Computed values

According to DFT-PBEsol, In2ScAlN4 [R3m, #160] (lattice fixed to that of Y2ScAlN4) has a mean distance to the nearest neighbour of 2.264 Å and a mean distance from the In site to its 6 nearest neighbours of 2.350 Å.
At the DFT-PBE level, ordered AlP0.75As0.25 [R3m, #160] (strained +4.5% in shear between [0001] and [11-20]) shows a mean distance to the nearest neighbour of 2.391 Å, a shortest distance from Al to its first shell of neighbours of 2.384 Å and a longest distance from Al to its first shell of neighbours of 2.475 Å.
According to DFT-PBE, a 2D sheet of BiTaSe4 (uniaxial strain of +1% in the sheet plane, transverse to the shortest primitive vector, no Poisson relaxation) has a mean distance to the nearest neighbour of 2.641 Å, a height between the outermost atoms of 3.456 Å, a shortest distance from Ta to its first shell of neighbours of 2.505 Å and a longest distance from Ta to its first shell of neighbours of 2.679 Å.
According to DFT-PBEsol, cubic ZrN (ε = +2% along [110], all other strain components zero) has a mean distance to the nearest neighbour of 2.272 Å, a shortest distance from N to its first shell of neighbours of 2.272 Å and a longest distance from N to its first shell of neighbours of 2.295 Å.
At the DFT-PBEsol level, NiAs-type MoN [P63/mmc] (+6.75% shear strain between [1-100] and [11-20]) shows a mean distance to the nearest neighbour of 2.148 Å, a shortest distance from N to its first shell of neighbours of 2.148 Å and a longest distance from N to its first shell of neighbours of 2.166 Å.
At the DFT-r2SCAN level, Sr2SnS4 [Ama2, #40] (ε = +2% along [100], all other strain components zero) shows a mean distance to the nearest neighbour of 2.556 Å, a shortest distance from S to its first shell of neighbours of 2.397 Å and a longest distance from S to its first shell of neighbours of 2.427 Å.
At the rev-vdW-DF2 level, CuFeI4 [Cm, #8] (-4.5% (001) biaxial strain, out-of-plane dimension fixed) shows a mean distance to the nearest neighbour of 2.698 Å, a shortest distance from I to its first shell of neighbours of 2.652 Å and a longest distance from I to its first shell of neighbours of 2.775 Å.
According to DFT-PBEsol, ordered Mg0.25Zn0.75O [Pmm2, #25] (-3% (001) biaxial strain, out-of-plane dimension fixed) has a mean distance to the nearest neighbour of 1.930 Å, a shortest distance from O to its first shell of neighbours of 1.918 Å and a longest distance from O to its first shell of neighbours of 1.943 Å.